Calculated properties

- aluminum (#225), Zr_Al at the 1/2⟨110⟩ edge dislocation, 1/2⟨110⟩(111) slip system, dislocation line along ⟨112⟩, one defect every 9.8 Å along the dislocation: RPBE on PBEsol geometries (remark: the same calculation in r2SCAN missed its lab check) defect–dislocation binding energy, positive for attraction 0.22 eV
- amorphous mixed oxide of indium, gallium and zinc in the atomic proportions 5:1:6, O atom (bonded to 2 In, 1 Ga and 1 Zn; 3.08 Å from the defect) at an O vacancy holding one H (charge +1; as H on metal; the missing O was bonded to 2 In and 1 Ga; nearest metals Ga at 1.8 Å, In at 2.5 Å, In at 2.5 Å, Zn at 3.2 Å and In at 3.6 Å): HSE06 on r2SCAN geometries (remark: such values missed their lab check; a learned potential made the glass) ¹⁷O C_Q 3.61 MHz
- chlorine-passivated Si(100)-2×1 surface with one chlorine atom on each dimer atom, etch step ClF(g) → Cl (on the site's neighbour Si and a further Si) + F (on the site's own Si), with the surface's Si-Si parted, and Si-Cl formed (the first reaction of ClF near the Si-Si dimer bond of (*Si)2(*SiCl)SiCl), 1.18 nm² supercell: r2SCAN+rVV10 (remark: not checked against measurements; a ligand bridges two atoms, which the equation doesn't show) energy of the product state with respect to the non-interacting reactants -2.81 eV
- bare Co(0001) surface, ordered monolayer of the carboxylic acid C12H22O2 (R-COOH → RCOO* + ½ H2, R = undec-10-enyl), 4.76 molecules/nm², 1 per cell: r2SCAN+rVV10 on rev-vdW-DF2 geometries (remark: not checked against measurements; uncertain by about 0.2 μB) change in the ferromagnetic slab's spin magnetic moment on monolayer formation 0.2 μB per molecule